PBEsol gives neutral H at an interstitial site (H_i) in MgZn2Se2Te [P2_1, #4] (simulation box of 24 atoms) (remark: doubtful) a net magnetic moment of the simulation cell (spin only) of 0.344 μB and a maximum site-projected spin moment of 0.037 μB.

r²SCAN+rVV10 predicts that a neutral Bi vacancy (VBi) (8-fold site) in Ba5Bi2O2 [P4/mmm, #123] (pure-element reservoirs, 36-atom supercell) (remark: doubtful: it includes the strain energy of another functional's geometry) has a defect formation energy of 3.64 eV.

HISS predicts that PtAu4Ag [Cmc2_1, #36] has a near-Fermi-level density of states (DOS, window half-width ≈ 0.4 eV) of 0.261 states/eV per atom.

r²SCAN predicts that Hg replacing Ga (HgGa) (3-fold site) in iron trigallide [P4_2/mnm, #136] (substituted fraction x = 1/24) (remark: doubtful) has an average distance from the dopant site to its 3 nearest neighbors of 2.604 Å.